Relaxed structures from a DFT study of these cases:
- an N dangling bond (backed by two Si and one Ga) with Se in place of the N near the interface of Si3N4 on the polar faces of Al0.25Ga0.75N
- an N dangling bond (backed by two Si and one Ga) near the interface of Si3N4 on the polar faces of Al0.25Ga0.75N

They can include metastable forms and reference structures, such as a clean host or a free molecule. Learned potentials proposed many of the starting structures, and made any amorphous part.

A periodic cell (Al20Ga55H20N145SeSi50), relaxed in r2SCAN:
291
Lattice="11.4786 0 0 -0.4415 11.4701 0 -0.3003 -0.2072 23.7841" pbc="T T T"
H 7.264 10.326 0.017
N 10.193 1.201 0.474
N 0.038 6.632 0.541
N 9.169 4.408 0.68
N 6.986 1.984 0.776
N 3.826 2.719 0.834
N 0.744 3.523 0.839
N 6.086 5.029 0.766
N 2.122 8.901 0.829
N 10.56 9.683 0.81
N 4.299 11.084 0.78
N 1.632 0.419 0.936
N 3.098 5.809 0.937
N 8.3 7.372 0.915
N 5.24 8.045 0.899
N 7.464 10.427 1.001
Ga 8.737 2.499 1.239
Ga 10.137 7.86 1.325
Al 9.247 10.97 1.305
Ga 6.533 0.283 1.419
Ga 3.354 0.898 1.434
Al 0.402 1.68 1.35
Ga 5.684 3.191 1.393
Ga 10.947 4.875 1.396
Ga 7.831 5.575 1.441
Al 4.76 6.273 1.442
Ga 1.789 7.053 1.367
Al 0.837 10.191 1.402
Ga 2.575 4.102 1.451
Ga 6.983 8.635 1.532
Ga 3.898 9.332 1.486
N 8.79 2.519 3.245
N 9.229 10.941 3.221
N 0.359 1.759 3.263
N 10.964 4.851 3.305
N 10.103 7.847 3.283
N 0.862 10.08 3.312
N 6.527 0.212 3.364
N 3.489 0.961 3.377
N 5.661 3.327 3.35
N 2.575 4.063 3.397
N 7.824 5.552 3.362
N 4.823 6.335 3.363
N 1.735 7.118 3.362
N 6.947 8.618 3.44
N 3.896 9.325 3.41
Ga 1.683 0.449 3.911
Ga 10.098 1.245 3.931
Ga 6.997 2.02 3.923
Ga 9.203 4.292 3.942
Al 3.041 5.836 3.915
Ga 10.549 9.653 3.92
Ga 3.902 2.76 3.979
Ga 0.804 3.523 3.957
Al 6.087 5.063 3.966
Ga -0.032 6.614 3.984
Ga 8.333 7.349 3.966
Al 5.216 8.085 4.003
Al 2.137 8.861 3.987
Ga 7.457 10.438 3.956
Ga 4.343 11.148 4.021
N 2.998 5.854 5.838
N 1.696 0.466 5.881
N 10.103 1.232 5.88
N 6.992 1.966 5.892
N 3.898 2.76 5.921
N 0.776 3.552 5.91
N 9.258 4.308 5.888
N 6.109 5.053 5.852
N -0.027 6.565 5.934
N 8.341 7.369 5.9
N 5.194 8.142 5.881
N 2.167 8.859 5.887
N 10.541 9.657 5.87
N 7.429 10.461 5.905
N 4.371 11.136 5.969
Al 6.552 0.216 6.51
Ga 3.457 0.97 6.548
Ga 0.39 1.745 6.547
Ga 8.771 2.507 6.496
Ga 5.673 3.267 6.523
Ga 2.569 4.062 6.51
Al 10.986 4.809 6.516
Ga 7.882 5.567 6.482
Ga 4.773 6.335 6.502
Al 1.722 7.105 6.486
Ga 10.118 7.88 6.524
Ga 6.981 8.651 6.492
Al 3.895 9.376 6.514
Ga 0.835 10.151 6.54
Ga 9.217 10.922 6.53
N 6.545 0.215 8.407
N 8.776 2.51 8.433
N 10.997 4.799 8.413
N 7.842 5.566 8.415
N 1.728 7.109 8.376
N 6.953 8.633 8.435
N 3.925 9.346 8.403
N 3.429 1.01 8.508
N 0.428 1.71 8.515
N 5.64 3.297 8.487
N 2.611 4.021 8.468
N 4.825 6.34 8.457
N 10.114 7.917 8.465
N 0.854 10.198 8.51
N 9.224 10.92 8.479
Ga 9.205 4.317 9.023
Al 6.114 5.067 9.009
Ga -0.034 6.61 9.026
Ga 8.324 7.371 9.008
Al 5.227 8.114 9.018
Ga 10.101 1.239 9.097
Ga 7.004 1.989 9.052
Al 3.892 2.767 9.076
Ga 0.846 3.525 9.128
Ga 3.022 5.826 9.079
Ga 2.161 8.869 9.109
Ga 7.439 10.416 9.069
Ga 4.321 11.151 9.054
Al 1.725 0.461 9.155
Ga 10.57 9.697 9.18
N 6.132 5.069 10.892
N 8.353 7.395 10.919
N 5.22 8.129 10.906
N 10.089 1.291 11.037
N 7.067 1.971 11.011
N 3.892 2.784 10.976
N 9.195 4.313 10.95
N 2.967 5.856 11.027
N -0.012 6.647 10.95
N 7.45 10.422 11.024
N 4.281 11.08 10.993
N 1.696 0.46 11.071
N 0.825 3.503 11.129
N 2.193 8.821 11.08
N 10.576 9.751 11.195
Ga 5.696 3.267 11.451
Ga 10.97 4.87 11.533
Ga 4.782 6.322 11.525
Ga 6.485 0.172 11.592
Al 0.366 1.708 11.646
Al 8.808 2.569 11.575
Ga 7.869 5.633 11.568
Ga 10.108 7.907 11.607
Ga 6.999 8.617 11.554
Al 3.938 9.308 11.605
Ga 3.481 0.984 11.701
Al 1.673 7.086 11.678
Ga 9.157 11.017 11.742
Ga 2.606 4.078 11.784
Ga 0.952 10.132 11.862
H 0.272 1.488 13.224
H 3.672 1.073 13.27
N 9.04 2.886 13.385
N 4.917 6.287 13.431
N 5.724 11.327 13.43
N 10.787 5.2 13.459
N 8.08 5.772 13.481
N 9.993 7.825 13.503
N 7.004 8.337 13.46
N 1.389 7.171 13.55
N 4.051 8.797 13.572
N 2.86 4.388 13.681
N 9.108 -0.087 13.768
Se 5.967 3.316 13.84
N 1.559 9.844 13.82
H -0.024 4.531 13.875
Si 9.132 4.533 13.925
H 4.209 9.747 13.944
Si 8.398 7.411 14.01
Si 5.48 7.748 14.05
Si -0.217 6.84 14.123
H 0.422 2.636 14.302
Si 4.389 4.931 14.255
Si 2.378 8.366 14.317
H 9.425 10.91 14.319
Si 5.7 1.117 14.54
Si 7.061 11.027 14.474
Si 8.89 1.641 14.551
N 0.525 3.37 15.016
Si 2.135 3.895 15.147
Si 0.898 10.601 15.128
N 7.363 1.2 15.174
N 1.535 0.799 15.402
N 9.173 4.296 15.595
N 10.679 10.641 15.56
N 3.356 2.746 15.703
N 8.455 7.825 15.727
N 4.667 0.394 15.806
N 10.1 1.805 15.793
N 5.679 7.639 15.763
N 6.61 10.114 15.829
N -0.404 6.787 15.877
Si 10.585 3.437 16.031
N 4.582 4.944 15.977
N 2.804 8.035 16.006
Si -0.086 0.8 16.169
Si 3.037 1.18 16.152
H 9.004 5.092 16.195
N 1.883 5.235 16.286
Si 7.034 8.536 16.339
Si 4.514 3.395 16.815
Si 9.796 7.577 16.763
Si 4.359 7.9 16.759
N 1.292 10.009 16.768
Si 5.286 10.809 16.816
H 6.413 2.087 16.91
Si 0.439 5.737 17.025
Si 3.348 5.414 17.12
Si -0.358 10.186 17.175
N 4.251 9.536 17.42
N 11.025 4.196 17.476
Si 2.51 9.145 17.473
N 5.676 2.391 17.552
H 6.793 6.046 17.711
N 2.612 1.339 17.801
N 10.293 8.909 17.809
N -0.134 0.303 17.892
N 6.842 0.112 18.045
N 9.384 6.432 17.959
N 3.995 6.719 17.996
N 7.083 8.74 18.045
N 3.471 4 18.069
H 2.054 0.597 18.196
H 8.749 2.11 18.474
N 0.582 6.734 18.46
Si 7.914 5.988 18.664
Si 2.659 2.721 18.801
Si 7.365 10.35 18.752
Si 10.034 3.871 18.919
Si 5.894 1.285 18.998
N 9.622 2.188 18.993
N 8.335 4.42 19.2
Si 10.547 6.501 19.248
N 2.091 8.839 19.207
Si 10.354 0.675 19.292
N 8.969 10.662 19.375
Si 10.101 9.288 19.511
Si 6.492 8.115 19.608
Si 4.254 6.282 19.706
N 4.964 -0.061 19.811
N 1.279 3.017 19.824
Si 1.585 7.259 19.807
N 10.906 4.961 19.944
N 3.793 2.301 19.994
N 5.407 4.907 20.027
N 2.543 5.85 20.145
N 7.487 6.846 20.127
N 6.379 2.479 20.222
N 9.886 7.766 20.189
N 4.885 7.919 20.161
N 6.627 9.752 20.189
Si 7.094 4.042 20.3
N 2.129 0.313 20.373
Si 1.704 10.059 20.448
Si 1.106 4.643 20.475
N -0.04 9.88 20.473
Si 4.877 3.374 20.614
Si 3.762 0.738 20.658
Si 4.771 9.74 20.668
Si 1.115 1.591 20.914
N 10.976 0.93 21.009
H -0.401 10.695 20.987
Si 8.684 7.369 21.34
N 0.692 7.365 21.427
H 0.154 8.231 21.389
N 3.128 9.88 21.54
Si 7.25 10.096 21.784
N 8.356 0.283 22.022
N 7.338 4.313 22.038
N 0.762 4.825 22.189
N 9.537 6.026 22.227
N 8.193 8.745 22.188
N 4.062 0.944 22.336
N 4.498 3.65 22.272
N 5.521 10.153 22.271
H 7.553 0.828 22.359
Si 9.797 1.255 22.379
N 1.657 2.295 22.398
N 10.097 3.034 22.381
H 5.468 6.142 22.395
Si -0.172 6.239 22.509
Si 8.948 4.401 22.691
Si 5.757 4.751 22.797
Si 4.04 10.832 22.817
Si 3.413 2.415 22.899
Si 0.359 3.347 22.901
H 1.899 8.672 23.591
H 10.207 9.451 23.57
H 7.941 7.326 23.688
H 4.969 7.897 23.662

A periodic cell (Al20Ga55H20N145SeSi50, charge +1, net moment 1 μB), relaxed in r2SCAN:
291
Lattice="11.4786 0 0 -0.4415 11.4701 0 -0.3003 -0.2072 23.7841" pbc="T T T"
H 7.263 10.325 0.017
N 10.199 1.202 0.471
N 0.043 6.633 0.54
N 9.174 4.408 0.68
N 6.99 1.985 0.772
N 3.832 2.72 0.833
N 0.749 3.524 0.838
N 6.089 5.03 0.764
N 2.128 8.902 0.826
N 10.565 9.683 0.807
N 4.303 11.087 0.779
N 1.639 0.422 0.943
N 8.304 7.372 0.914
N 5.245 8.046 0.896
N 3.099 5.808 0.959
N 7.468 10.428 1
Ga 8.741 2.5 1.24
Ga 10.139 7.863 1.325
Al 9.251 10.969 1.303
Ga 6.54 0.284 1.421
Ga 3.364 0.899 1.438
Al 0.401 1.683 1.352
Ga 5.691 3.192 1.395
Ga 10.95 4.875 1.398
Ga 7.837 5.575 1.442
Al 4.776 6.277 1.444
Ga 1.782 7.062 1.372
Al 0.841 10.188 1.401
Ga 2.574 4.089 1.456
Ga 6.989 8.637 1.533
Ga 3.904 9.334 1.486
N 8.795 2.519 3.244
N 9.234 10.941 3.219
N 0.364 1.759 3.263
N 10.97 4.851 3.306
N 10.109 7.847 3.282
N 0.867 10.081 3.31
N 6.533 0.213 3.365
N 3.494 0.962 3.378
N 5.667 3.327 3.35
N 2.581 4.065 3.398
N 7.829 5.552 3.362
N 4.826 6.334 3.361
N 1.741 7.117 3.36
N 6.952 8.617 3.439
N 3.901 9.325 3.409
Ga 1.688 0.449 3.913
Ga 10.103 1.244 3.93
Ga 7.003 2.019 3.924
Ga 9.207 4.291 3.942
Al 3.046 5.836 3.921
Ga 10.553 9.654 3.919
Ga 3.909 2.76 3.981
Ga 0.807 3.523 3.959
Al 6.092 5.062 3.967
Ga -0.029 6.614 3.984
Ga 8.338 7.349 3.965
Al 5.221 8.087 4.003
Al 2.143 8.863 3.987
Ga 7.463 10.438 3.955
Ga 4.349 11.148 4.021
N 3.004 5.853 5.842
N 1.702 0.465 5.882
N 10.108 1.232 5.879
N 6.997 1.966 5.894
N 3.903 2.76 5.923
N 0.782 3.551 5.911
N 9.263 4.307 5.888
N 6.114 5.053 5.853
N -0.021 6.565 5.934
N 8.346 7.368 5.899
N 5.2 8.14 5.88
N 2.172 8.858 5.887
N 10.547 9.656 5.869
N 7.434 10.46 5.905
N 4.376 11.136 5.97
Al 6.558 0.216 6.508
Ga 3.462 0.968 6.546
Ga 0.394 1.744 6.546
Ga 8.777 2.506 6.494
Ga 5.679 3.267 6.522
Ga 2.575 4.06 6.51
Al 10.991 4.809 6.514
Ga 7.888 5.567 6.48
Ga 4.779 6.335 6.502
Al 1.728 7.105 6.486
Ga 10.123 7.88 6.521
Ga 6.988 8.65 6.49
Al 3.901 9.375 6.512
Ga 0.84 10.15 6.538
Ga 9.223 10.921 6.526
N 6.551 0.213 8.407
N 8.783 2.509 8.433
N 11.002 4.798 8.413
N 7.848 5.565 8.415
N 1.735 7.106 8.379
N 6.959 8.632 8.434
N 3.931 9.344 8.403
N 3.434 1.008 8.509
N 0.434 1.709 8.516
N 5.646 3.296 8.491
N 2.617 4.02 8.471
N 4.831 6.339 8.46
N 10.12 7.915 8.464
N 0.86 10.197 8.511
N 9.23 10.919 8.477
Ga 7.012 1.987 9.045
Ga 9.21 4.316 9.019
Al 6.121 5.067 9.006
Ga -0.029 6.609 9.023
Ga 8.33 7.37 9.004
Al 5.234 8.113 9.015
Ga 4.327 11.149 9.048
Ga 10.107 1.238 9.094
Al 3.897 2.763 9.07
Ga 0.849 3.524 9.121
Ga 3.03 5.825 9.073
Ga 2.167 8.868 9.104
Ga 7.446 10.414 9.062
Al 1.731 0.459 9.152
Ga 10.574 9.695 9.173
N 9.201 4.312 10.949
N 6.139 5.069 10.895
N 8.36 7.394 10.918
N 5.226 8.127 10.908
N 10.096 1.291 11.037
N 7.074 1.968 11.009
N 3.898 2.779 10.979
N 2.978 5.851 11.032
N -0.005 6.645 10.951
N 7.458 10.42 11.02
N 4.287 11.077 10.99
N 1.703 0.458 11.075
N 0.832 3.502 11.131
N 2.199 8.816 11.081
N 10.581 9.749 11.191
Ga 5.707 3.265 11.432
Ga 10.973 4.87 11.528
Ga 4.793 6.322 11.522
Ga 7.007 8.617 11.549
Ga 6.493 0.167 11.581
Al 0.37 1.707 11.646
Al 8.815 2.568 11.57
Ga 7.878 5.634 11.565
Ga 10.113 7.906 11.601
Al 3.945 9.306 11.6
Ga 3.488 0.975 11.696
Al 1.681 7.081 11.665
Ga 9.163 11.016 11.733
Ga 2.614 4.071 11.751
Ga 0.952 10.127 11.848
H 0.278 1.505 13.227
H 3.694 1.07 13.271
N 9.036 2.888 13.383
N 4.917 6.295 13.436
N 5.73 11.318 13.421
N 10.788 5.198 13.458
N 8.081 5.776 13.482
N 10.006 7.823 13.501
N 7.014 8.343 13.46
N 1.414 7.141 13.556
N 4.057 8.8 13.573
N 2.883 4.381 13.7
N 9.114 -0.087 13.765
Se 5.966 3.307 13.835
N 1.546 9.811 13.82
H -0.029 4.524 13.872
Si 9.13 4.534 13.925
H 4.214 9.752 13.94
Si 8.407 7.414 14.01
Si -0.218 6.831 14.126
Si 5.49 7.759 14.051
H 0.431 2.645 14.303
Si 4.434 4.941 14.277
Si 2.398 8.357 14.323
H 9.431 10.909 14.314
Si 5.704 1.103 14.526
Si 8.896 1.639 14.544
Si 7.069 11.02 14.465
N 0.523 3.379 15.021
Si 0.898 10.587 15.127
N 7.363 1.199 15.162
Si 2.116 3.917 15.18
N 1.544 0.79 15.388
N 9.171 4.298 15.596
N 10.683 10.639 15.56
N 3.341 2.771 15.707
N 8.464 7.83 15.726
N 4.668 0.403 15.796
N 10.105 1.805 15.788
N 5.688 7.644 15.764
N 6.613 10.118 15.826
N -0.397 6.788 15.879
Si 10.578 3.439 16.037
N 4.604 4.951 15.992
N 2.815 8.03 16.009
Si 3.043 1.178 16.133
Si -0.084 0.798 16.163
H 8.999 5.095 16.194
N 1.891 5.252 16.296
Si 7.044 8.54 16.341
Si 4.533 3.406 16.824
Si 9.802 7.582 16.766
Si 4.371 7.907 16.764
N 1.297 10.006 16.766
Si 5.294 10.816 16.815
H 6.422 2.089 16.909
Si 0.437 5.744 17.034
Si 3.36 5.427 17.131
Si -0.352 10.188 17.178
N 4.253 9.546 17.413
N 5.68 2.387 17.547
N 11.031 4.199 17.477
Si 2.515 9.147 17.478
H 6.803 6.047 17.709
N 2.614 1.351 17.782
N 10.3 8.911 17.811
N -0.121 0.309 17.888
N 6.846 0.117 18.042
N 9.393 6.434 17.962
N 4.008 6.728 18.002
N 7.088 8.745 18.045
H 2.009 0.626 18.145
N 3.475 4 18.062
H 8.746 2.115 18.493
N 0.588 6.738 18.464
Si 7.922 5.991 18.665
Si 2.666 2.72 18.803
Si 7.372 10.355 18.753
Si 10.041 3.874 18.923
Si 5.896 1.285 19.005
N 9.632 2.191 18.989
N 8.344 4.423 19.201
N 2.099 8.841 19.207
Si 10.362 0.679 19.292
Si 10.553 6.506 19.254
N 8.977 10.667 19.37
Si 10.106 9.292 19.514
Si 6.502 8.12 19.611
Si 4.266 6.289 19.715
N 4.972 -0.064 19.809
N 1.293 3.02 19.826
Si 1.593 7.262 19.811
N 10.919 4.964 19.945
N 3.815 2.295 19.976
N 5.414 4.908 20.022
N 2.553 5.851 20.141
N 7.494 6.849 20.127
N 6.389 2.482 20.219
N 9.892 7.77 20.193
N 4.894 7.924 20.165
N 6.636 9.757 20.189
Si 7.104 4.044 20.301
N 2.136 0.319 20.36
Si 1.711 10.064 20.445
Si 1.118 4.646 20.478
N -0.033 9.884 20.472
Si 4.886 3.374 20.613
Si 3.769 0.736 20.656
Si 4.779 9.742 20.671
Si 1.121 1.59 20.914
N 10.983 0.932 21.007
H -0.394 10.697 20.987
Si 8.689 7.371 21.344
N 0.7 7.366 21.427
H 0.164 8.234 21.39
N 3.133 9.886 21.538
Si 7.257 10.1 21.787
N 8.362 0.287 22.02
N 7.344 4.316 22.037
N 0.774 4.827 22.192
N 9.544 6.026 22.225
N 8.198 8.748 22.189
N 4.068 0.947 22.332
N 4.499 3.653 22.268
N 5.526 10.156 22.272
H 7.56 0.832 22.36
Si 9.802 1.257 22.38
N 1.663 2.294 22.398
N 10.105 3.036 22.378
H 5.471 6.141 22.392
Si -0.166 6.24 22.51
Si 8.954 4.402 22.692
Si 5.763 4.751 22.797
Si 4.046 10.836 22.818
Si 3.419 2.415 22.899
Si 0.363 3.347 22.9
H 1.904 8.672 23.588
H 10.211 9.451 23.567
H 7.944 7.326 23.688
H 4.976 7.901 23.66

A periodic cell (Al20Ga55H20N145SeSi50, charge +2), relaxed in r2SCAN:
291
Lattice="11.4786 0 0 -0.4415 11.4701 0 -0.3003 -0.2072 23.7841" pbc="T T T"
H 7.258 10.321 0.016
N 10.197 1.201 0.468
N 0.038 6.633 0.538
N 9.17 4.407 0.678
N 6.987 1.985 0.78
N 3.829 2.72 0.832
N 0.743 3.524 0.838
N 6.084 5.029 0.761
N 2.125 8.903 0.822
N 10.562 9.684 0.803
N 4.299 11.087 0.779
N 8.3 7.371 0.912
N 5.241 8.047 0.893
N 1.637 0.427 0.957
N 3.092 5.807 0.962
N 7.464 10.426 0.998
Ga 8.74 2.502 1.244
Ga 10.132 7.864 1.327
Al 9.247 10.967 1.305
Ga 6.537 0.279 1.425
Ga 3.371 0.902 1.445
Al 0.389 1.691 1.357
Ga 5.687 3.195 1.399
Ga 10.944 4.877 1.401
Ga 7.834 5.576 1.443
Al 4.776 6.279 1.444
Ga 1.775 7.066 1.375
Al 0.835 10.18 1.403
Ga 2.567 4.084 1.459
Ga 6.985 8.635 1.535
Ga 3.901 9.333 1.489
N 8.793 2.519 3.242
N 9.231 10.941 3.217
N 0.362 1.758 3.262
N 5.664 3.326 3.35
N 10.967 4.851 3.305
N 10.106 7.848 3.28
N 0.865 10.085 3.307
N 6.53 0.214 3.364
N 3.489 0.962 3.379
N 2.578 4.067 3.397
N 7.825 5.552 3.36
N 4.821 6.334 3.357
N 1.739 7.118 3.357
N 6.949 8.617 3.439
N 3.898 9.326 3.408
Ga 1.685 0.45 3.923
Ga 10.098 1.242 3.932
Ga 7.001 2.019 3.929
Ga 9.203 4.292 3.944
Al 3.043 5.838 3.927
Ga 10.549 9.654 3.921
Ga 3.907 2.762 3.984
Ga 0.803 3.524 3.961
Al 6.09 5.063 3.968
Ga -0.034 6.615 3.986
Ga 8.335 7.35 3.967
Al 5.218 8.088 4.004
Al 2.141 8.865 3.988
Ga 7.46 10.437 3.958
Ga 4.347 11.148 4.024
N 3.001 5.854 5.842
N 1.699 0.466 5.885
N 10.107 1.233 5.879
N 6.995 1.968 5.894
N 3.9 2.761 5.923
N 0.781 3.551 5.91
N 9.261 4.308 5.888
N 6.11 5.054 5.852
N -0.023 6.566 5.933
N 8.344 7.369 5.899
N 5.197 8.141 5.88
N 2.169 8.859 5.886
N 10.545 9.657 5.868
N 7.432 10.461 5.904
N 4.374 11.137 5.97
Al 6.556 0.216 6.509
Ga 3.46 0.97 6.55
Ga 0.392 1.745 6.549
Ga 8.775 2.508 6.495
Ga 5.677 3.269 6.524
Ga 2.572 4.062 6.513
Al 10.989 4.811 6.515
Ga 7.886 5.568 6.481
Ga 4.777 6.336 6.504
Al 1.725 7.106 6.488
Ga 10.12 7.881 6.521
Ga 6.985 8.65 6.49
Al 3.898 9.376 6.513
Ga 0.838 10.151 6.541
Ga 9.22 10.922 6.527
N 6.549 0.215 8.407
N 8.782 2.51 8.434
N 11.001 4.8 8.414
N 7.846 5.567 8.415
N 1.733 7.108 8.379
N 6.958 8.633 8.434
N 3.929 9.346 8.403
N 3.433 1.011 8.51
N 0.433 1.711 8.518
N 5.644 3.297 8.491
N 2.615 4.021 8.472
N 4.829 6.341 8.46
N 10.118 7.917 8.464
N 0.859 10.2 8.513
N 9.228 10.921 8.477
Ga 7.011 1.988 9.042
Ga 9.209 4.317 9.018
Al 6.12 5.069 9.004
Ga -0.031 6.61 9.022
Ga 8.328 7.372 9.002
Al 5.233 8.115 9.014
Ga 4.325 11.15 9.046
Ga 10.106 1.24 9.093
Al 3.895 2.766 9.072
Ga 0.848 3.525 9.123
Ga 3.028 5.826 9.073
Ga 2.166 8.869 9.102
Ga 7.445 10.415 9.059
Al 1.73 0.462 9.153
Ga 10.572 9.697 9.17
N 9.2 4.314 10.95
N 6.138 5.071 10.893
N 8.358 7.396 10.919
N 5.226 8.129 10.908
N 10.096 1.294 11.038
N 7.073 1.97 11.008
N 3.897 2.782 10.982
N 2.976 5.854 11.03
N -0.007 6.647 10.951
N 7.457 10.422 11.019
N 4.286 11.079 10.991
N 1.705 0.463 11.081
N 0.831 3.505 11.133
N 2.197 8.819 11.08
N 10.579 9.751 11.191
Ga 5.706 3.267 11.426
Ga 10.973 4.871 11.524
Ga 4.79 6.324 11.517
Ga 7.005 8.62 11.545
Ga 6.493 0.17 11.57
Al 0.37 1.712 11.647
Al 8.813 2.569 11.566
Ga 7.877 5.634 11.556
Ga 10.112 7.908 11.596
Al 3.943 9.307 11.594
Ga 3.492 0.98 11.696
Al 1.68 7.083 11.661
Ga 9.162 11.019 11.726
Ga 2.611 4.077 11.761
Ga 0.95 10.13 11.839
H 0.272 1.502 13.232
H 3.733 1.073 13.277
N 9.03 2.889 13.383
N 4.924 6.295 13.432
N 5.731 11.326 13.416
N 10.788 5.2 13.459
N 8.085 5.78 13.479
N 10.001 7.822 13.501
N 7.012 8.35 13.462
N 1.408 7.151 13.554
N 4.056 8.802 13.573
N 2.875 4.391 13.695
N 9.108 -0.085 13.765
Se 5.96 3.309 13.834
N 1.541 9.812 13.82
H -0.026 4.527 13.87
Si 9.132 4.533 13.925
H 4.209 9.753 13.942
Si 8.402 7.42 14.009
Si 5.488 7.76 14.047
Si -0.216 6.832 14.126
H 0.425 2.642 14.302
Si 4.414 4.947 14.268
Si 2.396 8.359 14.315
H 9.425 10.909 14.31
Si 5.679 1.106 14.516
Si 8.892 1.637 14.54
Si 7.063 11.019 14.461
N 0.523 3.372 15.023
Si 0.89 10.584 15.127
N 7.351 1.197 15.157
Si 2.124 3.906 15.164
N 1.537 0.786 15.394
N 9.17 4.3 15.597
N 10.675 10.636 15.562
N 3.345 2.758 15.707
N 8.462 7.831 15.728
N 4.661 0.396 15.797
N 10.095 1.804 15.789
N 5.686 7.643 15.763
N 6.605 10.117 15.822
N -0.397 6.79 15.88
Si 10.577 3.437 16.035
N 4.595 4.949 15.988
N 2.812 8.026 16.008
Si 3.038 1.174 16.137
Si -0.093 0.796 16.163
H 8.997 5.097 16.193
N 1.889 5.242 16.298
Si 7.041 8.54 16.339
Si 4.525 3.4 16.815
Si 9.801 7.58 16.765
Si 4.369 7.899 16.763
N 1.291 10.002 16.766
Si 5.288 10.817 16.81
H 6.421 2.091 16.913
Si 0.435 5.739 17.03
Si 3.359 5.422 17.129
Si -0.358 10.187 17.178
N 4.245 9.542 17.407
N 5.671 2.38 17.545
N 11.026 4.198 17.478
Si 2.509 9.144 17.479
H 6.801 6.045 17.709
N 2.602 1.342 17.785
N 10.299 8.908 17.814
N -0.127 0.307 17.89
N 6.837 0.114 18.041
N 9.393 6.436 17.966
N 4.004 6.725 18.003
N 7.084 8.746 18.044
H 1.986 0.624 18.144
N 3.475 3.998 18.065
H 8.739 2.115 18.499
N 0.587 6.733 18.466
Si 7.921 5.988 18.663
Si 2.665 2.715 18.8
Si 7.366 10.356 18.753
Si 10.037 3.87 18.921
Si 5.883 1.282 19.002
N 9.627 2.19 18.991
N 8.345 4.423 19.205
N 2.095 8.837 19.207
Si 10.357 0.678 19.293
Si 10.553 6.505 19.256
N 8.972 10.667 19.369
Si 10.1 9.296 19.511
Si 6.5 8.122 19.609
Si 4.266 6.287 19.713
N 4.968 -0.074 19.809
N 1.3 3.017 19.833
Si 1.593 7.259 19.81
N 10.926 4.962 19.942
N 3.824 2.284 19.962
N 5.415 4.907 20.018
N 2.553 5.85 20.145
N 7.498 6.853 20.126
N 6.388 2.481 20.213
N 9.885 7.771 20.194
N 4.893 7.921 20.163
N 6.633 9.756 20.19
Si 7.105 4.04 20.302
N 2.132 0.315 20.362
Si 1.707 10.06 20.447
Si 1.126 4.643 20.482
N -0.039 9.879 20.473
Si 4.883 3.372 20.609
Si 3.765 0.729 20.654
Si 4.776 9.736 20.673
Si 1.116 1.585 20.917
N 10.979 0.927 21.007
H -0.401 10.69 20.993
N 0.685 7.36 21.417
Si 8.684 7.369 21.353
H 0.16 8.235 21.39
N 3.127 9.881 21.539
Si 7.253 10.101 21.788
N 8.356 0.288 22.017
N 7.339 4.313 22.036
N 0.771 4.824 22.192
N 9.542 6.02 22.22
N 8.195 8.748 22.189
N 4.065 0.944 22.329
N 4.493 3.649 22.262
N 5.522 10.153 22.271
H 7.553 0.833 22.353
Si 9.797 1.255 22.382
N 1.656 2.285 22.404
N 10.101 3.034 22.374
H 5.462 6.138 22.386
Si -0.17 6.236 22.514
Si 8.949 4.397 22.693
Si 5.757 4.75 22.796
Si 4.043 10.833 22.82
Si 3.416 2.412 22.9
Si 0.357 3.344 22.901
H 1.904 8.672 23.585
H 10.205 9.45 23.563
H 7.937 7.325 23.687
H 4.974 7.903 23.657
